Computed values

compound, case, method, remark, result
an O vacancy near the interface of amorphous ZrO2 on amorphous Al2O3, "0.6 Å into the amorphous ZrO2 from interface 1, at a site bonded to 3 Zr", HISS, one site in one model; not converged with the cell's size; a lower structure may be missing; the same calculation in HSE06 missed its lab check, transition level above valence band of amorphous ZrO2 (+2/+1) 4.58 eV
V_O with 2 added H near the a-ZrO2/a-SiO2 interface, 1.2 Å from interface 1 on the amorphous ZrO2 side, TASK, one site in one model; a metastable level in HSE06; the passivant doesn't stay bonded at the defect; the same calculation in HSE06 missed its lab check, transition level above valence band of amorphous ZrO2 (+3/+2) 1.41 eV